DFT results

harmonic transition-state theory on RPBE//rev-vdW-DF2 gives the surface reaction AlHCl2_ads → AlHCl_ads + Cl_ads on single-crystal Ru(0001) (remark: the saddle is mainly another motion than the bond's breaking) a base-10 logarithm of the forward reaction rate constant in s⁻¹ at 200 °C of 11.2, a base-10 logarithm of the forward reaction rate constant in s⁻¹ at 300 °C of 11.4, a base-10 logarithm of the forward reaction rate constant in s⁻¹ at 400 °C of 11.5, a log10 of the reverse rate constant in s⁻¹ at 300 °C, per site at unit coverages of 9.3 and a log10 of the reactive uptake coefficient per gas-surface collision at T = 300 °C of 0.0.
harmonic transition-state theory on r2SCAN+rVV10//rev-vdW-DF2 predicts that the reaction Mo(PhEt)2* → Mo(cyclo[C(CHCH3)CHCHCHCHCH])(PhEt)* + H* on Mo(110) precovered with 4.6 NH per nm² (1.75 nm² cell, PhEt: ethylbenzene) (remark: the same calculation in rev-vdW-DF2 missed its lab check on clean surfaces' barriers; may be too fast, as any rise to the separated fragments isn't counted) has a base-10 logarithm of the forward reaction rate constant in s⁻¹ at 200 °C of 12.7, a base-10 logarithm of the forward reaction rate constant in s⁻¹ at 300 °C of 12.8 and a base-10 logarithm of the forward reaction rate constant in s⁻¹ at 400 °C of 12.8.
harmonic transition-state theory on RPBE//rev-vdW-DF2 gives the surface reaction C2H2_ads → CHC_ads + H_ads on Rh(111) with 4.0 × 10¹⁴ cm⁻² of preadsorbed CH3C (surface cell area 1.01 nm²) a base-10 logarithm of the forward reaction rate constant in s⁻¹ at 200 °C of 4.1, a base-10 logarithm of the forward reaction rate constant in s⁻¹ at 300 °C of 5.8, a base-10 logarithm of the forward reaction rate constant in s⁻¹ at 400 °C of 7.0 and a log10 of the reverse rate constant in s⁻¹ at 300 °C, per site at unit coverages of 7.4.
harmonic transition-state theory on rev-vdW-DF2 predicts that CO* → C* + O* on O-precovered Ir(211) (3.7 O/nm²) (surface cell area 1.09 nm²) (remark: this method missed its lab check on clean surfaces' barriers) has a base-10 logarithm of the forward reaction rate constant in s⁻¹ at 200 °C of -15.6, a base-10 logarithm of the forward reaction rate constant in s⁻¹ at 300 °C of -10.9, a base-10 logarithm of the forward reaction rate constant in s⁻¹ at 400 °C of -7.5, a log10 of the reverse rate constant in s⁻¹ at 300 °C, per site at unit coverages of 6.4 and a log10 of the probability of reaction per impinging gas molecule at 300 °C, provided the layer does not block it of -9.4.